Q: What does RPBE give for SrCaAl4Si4 (space group P2/m) (-3% biaxial strain in the (001) plane)?
A: The strain energy per atom is 20.28 meV per atom and the avg. in-plane stress (+ = tension) is -5.136 GPa.

Task: estimate the PET-MAD-S 1.6 (machine-learned potential) result for CuCd2GaS4 (space group I-42m) (-3.6% biaxial strain in the (100) plane).
Answer: lowest zone-center optical phonon frequency (negative if imaginary) 52.34 1/cm